Calculated properties

PET-MAD-S 1.6 (machine-learned potential) predicts that Ge$_4$Pd$_2$Pt in R$\bar{3}$m, #166 has an elastic tensor component C$_{44}$ of 35.51 GPa, an isotropic Poisson ratio (VRH) of 0.368, a v$_L$ (polycrystal) of 4.045 km/s, a speed of sound (shear waves, polycrystal) of 1.851 km/s and a Debye temperature derived from elastic moduli of 239.1 K. PET-OMAD-S (machine-learned potential) predicts that trigonal KLi2LuSb2 in P-3m1, #164 has an elastic tensor component C$_{44}$ of 14.15 GPa, an isotropic Poisson ratio (VRH) of 0.201, a v$_L$ (polycrystal) of 3.155 km/s, a speed of sound (shear waves, polycrystal) of 1.929 km/s and a Debye temperature derived from elastic moduli of 213.4 K.